Computed values

ordered InSe<sub>0.5</sub>S<sub>0.5</sub> in P3m1, two-dimensional crystal, 1 layer | HSE06@PBE (remark: doubtful) | EA: 4.33 eV